Computed values

Within HSE06, a (110) film of TiRh8 (about 11 Å thick ({100} on the underlying cubic axes), with Pt for the outermost Rh) is found to have a density of states within about 0.2 eV of the Fermi level of 0.648 states/eV per atom.
Within HSE06, a (010) slab of Cu1 Sc1 Sr1 Te3 [P2₁/m] (t_film = 8.4 Å) is found to have an ionization potential of 5.30 eV.
A (001) slab of Co1 I2 O6 [P2₁] (t_film = 9.3 Å) was studied in r2SCAN+rVV10, where its largest spin moment on one atom equals 2.617 μB.
A (101̄0) slab of Au2 Cu1 [P6̄2m] (t_film = 6.5 Å) was studied in vdW-DF3-opt1, where its density of states within about 0.2 eV of the Fermi level equals 0.329 states/eV per atom.
Within PBEsol+DMFT, the (100) surface of YFe4As2 [P42/mnm] (3.6 Å film) is found to have a largest lasting moment of a d shell in the paramagnet of 2.172 μB and a largest instantaneous moment of a d shell of 2.551 μB.
Within LAK, a neutral N interstitial in Mo4AlGeC2 [P-6m2] (32-atom cell) is found to have a density of states within about 0.4 eV of the Fermi level of 0.505 states/eV per atom.
Within r2SCAN+D4, F3 K1 O1 Te1 [P2₁] is found to have a calculated widest gap near the Fermi level of 4.891 eV and a calculated gap between filled and empty levels of 4.891 eV.
A (101̄0) slab of Hf2 Te3 [R3̄] (t_film = 7.9 Å) was studied in vdW-DF-cx, where its work function equals 4.38 eV.
A neutral vacant phosphorus site (VP) in Fr2 Ge1 P2 [Ibam] (simulation box of 30 atoms) was studied in r2SCAN+D3(BJ)-ATM, where its calculated widest gap near the Fermi level equals 0.543 eV and its calculated gap between filled and empty levels equals 0.543 eV.
Within r2SCAN+rVV10, a (110) slab of Ir4 Ni5 [I4/mmm] (t_film = 5.5 Å) is found to have a surface energy of 3.15 J/m2.
A tellurium-on-selenium substitution (TeSe) (5-fold site) in Ca1 Se4 Y2 [P2/m] (substitution level 1/16) was studied in HSE06 (remark: doubtful: it includes the strain energy of another functional's geometry), where its substitution energy equals 0.90 eV.
Within r2SCAN, an indium-on-palladium substitution (InPd) in pyrite-type palladium dinitride [Pa3̄] (substitution level 1/8) is found to have a lattice constant a of 5.022 Å, a mean distance from the doped site to its 6 nearest neighbours of 2.270 Å and a change in volume per atom of -1.621 %.
Within GAM, neutral hydrogen at an interstitial site (Hᵢ) in Br1 Cl5 Pt1 Tl2 [I4mm] (simulation box of 36 atoms) is found to have a net spin moment of the cell of 1 μB and a largest spin moment on one atom of 0.469 μB.
Within OFR2, ordered ScTe₀.₇₅S₂.₂₅ [Cm] (remark: doubtful: it includes the strain energy of another functional's geometry) is found to have an energy of mixing from ScTe3 and ScS3 in the Cmcm structure of -48.81 meV/atom.
Within r2SCAN, a (11-20) film of La2NiCuO6 (about 11 Å thick, with N for the outermost O) (remark: doubtful) is found to have a magnetic moment of 0.20 μB/atom.
Within HSE06, ZrV7C4S4 [Cmc21] (far pair) is found to have a density of states within about 0.4 eV of the Fermi level of 0.414 states/eV per atom.
Within BEEF-vdW, K1 Te2 Tl1 [I4/mcm] is found to have a calculated gap between filled and empty levels of 0.078 eV.
Neutral boron at an interstitial site (Bᵢ) in Cr2 Nb1 Se6 [C2/m] (relative to the pure elements, supercell of 27 atoms) was studied in r2SCAN+rVV10, where its formation energy equals 0.92 eV.
Within HSE06, the (110) surface of Fr2ScAgCl6 [Fm-3m] (11.0 Å film) is found to have a calculated band gap of 4.56 eV.
Within optPBE-vdW, a (0001) slab of Mg4 Zn3 [P6₃/m] (t_film = 9.2 Å) is found to have a work function of 3.96 eV.
A (001) slab of Br2 Cs1 In1 [C2/c] (t_film = 13.3 Å) was studied in HSE06, where its calculated band gap equals 3.20 eV.
Cu1 Ir4 Pd3 [C222] was studied in HSE06, where its longitudinal speed of sound in a polycrystal equals 5.097 km/s, its transverse speed of sound in a polycrystal equals 2.665 km/s and its elastic Debye temperature equals 369.0 K.
Within HSE06+D3, Hf1 S5 Se3 Sn3 [Pm] is found to have a volume of 24.6 Å³/atom.
Al5 As3 In1 N3 [Cm] was studied in HSE06, where its calculated widest gap near the Fermi level equals 0.423 eV and its calculated gap between filled and empty levels equals 0.423 eV.